Computed values

DFT-r2SCAN run on Au2Ca5Sb [I4/mcm] finished: plasma frequency ωp = 2.10 eV, Fermi velocity vF (rms) = 3.24 ×10⁵ m/s, product of resistivity and mean free path = 38.4 ×10⁻¹⁶ Ω m², lowest plasma frequency ωp = 2.09 eV, largest principal value of ωp = 2.11 eV, ρλ product along the best axis = 38.2 ×10⁻¹⁶ Ω m²
DFT-r2SCAN run on Sr2Ni5Cu12 [R-3m] finished: plasma frequency ωp = 3.60 eV, Fermi velocity vF (rms) = 3.99 ×10⁵ m/s, product of resistivity and mean free path = 16.4 ×10⁻¹⁶ Ω m², lowest plasma frequency ωp = 3.35 eV, largest principal value of ωp = 4.06 eV, ρλ product along the best axis = 13.5 ×10⁻¹⁶ Ω m²
DFT-r2SCAN run on YRuCuGe2 [I-4m2] finished: plasma frequency ωp = 3.36 eV, Fermi velocity vF (rms) = 3.89 ×10⁵ m/s, product of resistivity and mean free path = 18.4 ×10⁻¹⁶ Ω m², lowest plasma frequency ωp = 3.18 eV, largest principal value of ωp = 3.70 eV, ρλ product along the best axis = 16.1 ×10⁻¹⁶ Ω m²
DFT-r2SCAN run on PdTc3 [P63/mmc] finished: plasma frequency ωp = 5.55 eV, Fermi velocity vF (rms) = 6.74 ×10⁵ m/s, product of resistivity and mean free path = 11.4 ×10⁻¹⁶ Ω m², lowest plasma frequency ωp = 5.05 eV, largest principal value of ωp = 6.43 eV, ρλ product along the best axis = 8.42 ×10⁻¹⁶ Ω m²
DFT-r2SCAN run on SnIn8Ag2 [P-1] finished: plasma frequency ωp = 6.02 eV, Fermi velocity vF (rms) = 9.15 ×10⁵ m/s, product of resistivity and mean free path = 13.3 ×10⁻¹⁶ Ω m², lowest plasma frequency ωp = 5.22 eV, largest principal value of ωp = 6.83 eV, ρλ product along the best axis = 11.2 ×10⁻¹⁶ Ω m²
DFT-r2SCAN run on Ti5P3 [Pnma] finished: plasma frequency ωp = 1.86 eV, Fermi velocity vF (rms) = 1.88 ×10⁵ m/s, product of resistivity and mean free path = 28.1 ×10⁻¹⁶ Ω m², lowest plasma frequency ωp = 1.66 eV, largest principal value of ωp = 1.98 eV, ρλ product along the best axis = 23.5 ×10⁻¹⁶ Ω m²
DFT-r2SCAN run on NiDyC2 [Amm2] finished: plasma frequency ωp = 3.25 eV, Fermi velocity vF (rms) = 4.28 ×10⁵ m/s, product of resistivity and mean free path = 20.9 ×10⁻¹⁶ Ω m², lowest plasma frequency ωp = 1.96 eV, largest principal value of ωp = 4.62 eV, ρλ product along the best axis = 10.2 ×10⁻¹⁶ Ω m²
DFT-r2SCAN run on Ni2LaP2 [P4/nmm] finished: plasma frequency ωp = 3.58 eV, Fermi velocity vF (rms) = 4.39 ×10⁵ m/s, product of resistivity and mean free path = 18.1 ×10⁻¹⁶ Ω m², lowest plasma frequency ωp = 2.52 eV, largest principal value of ωp = 4.00 eV, ρλ product along the best axis = 14.2 ×10⁻¹⁶ Ω m²
DFT-r2SCAN run on BaCu2Ge2 [P4/nmm] finished: plasma frequency ωp = 5.02 eV, Fermi velocity vF (rms) = 6.55 ×10⁵ m/s, product of resistivity and mean free path = 13.1 ×10⁻¹⁶ Ω m², lowest plasma frequency ωp = 3.38 eV, largest principal value of ωp = 5.67 eV, ρλ product along the best axis = 10.4 ×10⁻¹⁶ Ω m²
DFT-r2SCAN run on Sc6Ni5Al [Cmmm] finished: plasma frequency ωp = 4.60 eV, Fermi velocity vF (rms) = 4.34 ×10⁵ m/s, product of resistivity and mean free path = 10.5 ×10⁻¹⁶ Ω m², lowest plasma frequency ωp = 4.32 eV, largest principal value of ωp = 4.76 eV, ρλ product along the best axis = 9.68 ×10⁻¹⁶ Ω m²
DFT-r2SCAN run on Al2ZnZr3 [P4/mmm] finished: plasma frequency ωp = 4.45 eV, Fermi velocity vF (rms) = 3.82 ×10⁵ m/s, product of resistivity and mean free path = 10.6 ×10⁻¹⁶ Ω m², lowest plasma frequency ωp = 3.07 eV, largest principal value of ωp = 4.99 eV, ρλ product along the best axis = 8.36 ×10⁻¹⁶ Ω m²
DFT-r2SCAN run on Rh12CoMn3 [P4/mmm] finished: plasma frequency ωp = 4.53 eV, Fermi velocity vF (rms) = 3.25 ×10⁵ m/s, product of resistivity and mean free path = 8.57 ×10⁻¹⁶ Ω m², lowest plasma frequency ωp = 3.77 eV, largest principal value of ωp = 4.86 eV, ρλ product along the best axis = 7.57 ×10⁻¹⁶ Ω m²